AM05+SOC predicts that Sb (space group Pm-3m) has an electronic DOS in a window of about ±0.2 eV centered on the Fermi energy of 0.495 states/eV per atom and an average electron speed at the Fermi level of 15.34 10⁵ m/s.
DFT-r2SCAN gives orthorhombic AuCuSn8 (space group C222) (biaxial ε∥ = -1.2%, (100) plane) an electronic DOS in a window of about ±0.2 eV centered on the Fermi energy of 0.397 states/eV per atom.
DFT-PBEsol gives tetragonal Re2AgGa (space group P4/mmm) an electronic DOS in a window of about ±0.2 eV centered on the Fermi energy of 0.831 states/eV per atom and an average electron speed at the Fermi level of 4.456 10⁵ m/s.
TPSS gives D022 TaNi3 (space group I4/mmm) an electronic DOS in a window of about ±0.2 eV centered on the Fermi energy of 0.375 states/eV per atom and an average electron speed at the Fermi level of 4.395 10⁵ m/s.
DFT-PBEsol gives rhombohedral ordered Ge0.125Si0.875 (space group R3) (biaxial ε∥ = -0.5%, (0001) plane) (remark: doubtful) an electronic DOS in a window of about ±0.2 eV centered on the Fermi energy of 0.122 states/eV per atom.
rSCAN gives a 2D slab of ordered NbMoS2.5Se1.5 an electronic DOS in a window of about ±0.2 eV centered on the Fermi energy of 0.501 states/eV per atom.
r2SCAN+rVV10 predicts that hexagonal NiSe (space group P63/mmc) has an electronic DOS in a window of about ±0.2 eV centered on the Fermi energy of 0.606 states/eV per atom and an average electron speed at the Fermi level of 4.368 10⁵ m/s.
DFT-PBEsol predicts that a sheet of Ta4TiS10 has an electronic DOS in a window of about ±0.2 eV centered on the Fermi energy of 0.642 states/eV per atom.
DFT-PBEsol gives a sheet of TiSe2 an electronic DOS in a window of about ±0.2 eV centered on the Fermi energy of 0.312 states/eV per atom.
DFT-r2SCAN predicts that AgCuSn (space group I4mm) (at 16 GPa) has an electronic DOS in a window of about ±0.2 eV centered on the Fermi energy of 0.240 states/eV per atom and an average electron speed at the Fermi level of 11.46 10⁵ m/s.
DFT-PBE gives Cd2Ta3 (space group P4/mbm) an electronic DOS in a window of about ±0.2 eV centered on the Fermi energy of 0.785 states/eV per atom.
DFT (LDA) gives orthorhombic ZrNiSi2 (space group Pmn21) (biaxial ε∥ = +1%, (001) plane) an electronic DOS in a window of about ±0.2 eV centered on the Fermi energy of 0.277 states/eV per atom.
DFT (LDA) predicts that blue gold (AuIn2) (biaxial ε∥ = -1%, (001) plane) has an electronic DOS in a window of about ±0.2 eV centered on the Fermi energy of 0.345 states/eV per atom and an average electron speed at the Fermi level of 11.26 10⁵ m/s.
LAK predicts that monoclinic ordered Hf0.5Ti0.5Si (space group P21/m) (biaxial ε∥ = +2.4%, (001) plane) has an electronic DOS in a window of about ±0.2 eV centered on the Fermi energy of 0.252 states/eV per atom.
DFT-PBE predicts that hexagonal YFe5 (space group P6/mmm) (biaxial ε∥ = -2%, (0001) plane) has an electronic DOS in a window of about ±0.2 eV centered on the Fermi energy of 0.800 states/eV per atom, a near-EF spin polarization of 14.28 % and a largest atomic spin magnetic moment of 1.966 Bohr magnetons.
DFT-r2SCAN predicts that rhombohedral TiSnN2 (space group R-3m) (at 7.5 GPa) has an electronic DOS in a window of about ±0.2 eV centered on the Fermi energy of 0.158 states/eV per atom and an average electron speed at the Fermi level of 2.892 10⁵ m/s.